| crystal | space group | theory | result | lab value |
|---|---|---|---|---|
| Cs$_{2}$Hg$_{3}$Te$_{4}$ | No. 132 | r²SCAN+rVV10 | density 6.80 g/cm³; energy above competing phases 37 meV/atom; cohesive energy 2.12 eV/atom | - |
| PtBe$_{2}$ | No. 139 | PBE | density 11.18 g/cm³; energy above competing phases 86 meV/atom; cohesive energy 4.84 eV/atom; states at Fermi level 0.44 per eV per atom | - |
| VRuAs | Pnma | r2SCAN | volume 14.6 Å³ per atom | - |
| NaMnCl3 | R3c | r²SCAN+U | largest atomic moment 4.48 μB; magnetisation 0.00 T; lead of parallel spins over the best other order -25.8 meV per magnetic atom | - |
| LiFeO$_{2}$ (lithium iron dioxide) | No. 187 | r²SCAN+U | volume 10.0 Å³ per atom | - |
| TaWC2 | R-3m | r2SCAN | energy of formation -0.20 eV per atom | - |
| monoclinic diarsenic triselenide | No. 14 | r2SCAN | density 4.55 g/cm³; energy above competing phases -27 meV/atom; cohesive energy 2.81 eV/atom | density 4.85 g/cm³ (monoclinic, single crystal, 293 K); As2Se3 (phase not stated): cohesive energy 2.93 eV per atom (heats of formation) |
| K$_{2}$CuNiCl$_{6}$ | No. 14 | r²SCAN+rVV10 | energy of formation -1.49 eV per atom | - |
| Lu$_{2}$YPt$_{2}$ | No. 11 | r2SCAN | volume 24.4 Å³ per atom | - |
| AgMo$_{2}$F$_{14}$ | No. 2 | r²SCAN+U | density 4.03 g/cm³; energy above competing phases 52 meV/atom | - |
| CaNiGeH | No. 129 | r2SCAN | mean binding energy of the H 0.59 eV per atom; swelling with the H, against the emptied crystal 7.1 %; energy above rivals with all the H removed 21 meV per atom; energy above rivals once emptied of H 21 meV per atom; mean binding energy of H 0.59 eV | - |
| Rh$_{2}$TeBr$_{5}$ | No. 2 | HSE06 | calculated least direct gap 1.94 eV | - |
| Li$_{2}$HgCl$_{4}$ | No. 82 | HSEsol | energy of formation -1.42 eV per atom | - |
| MgGe$_{2}$F$_{6}$ | No. 14 | r2SCAN | energy of formation -2.75 eV per atom | - |
| Cs3Mo2Cl9 | R3m | r²SCAN+U | net moment 0.43 μB per atom | - |
| Ba$_{3}$Ni$_{2}$Tc$_{2}$O$_{12}$ | No. 160 | r²SCAN+U | energy of formation -2.07 eV per atom | - |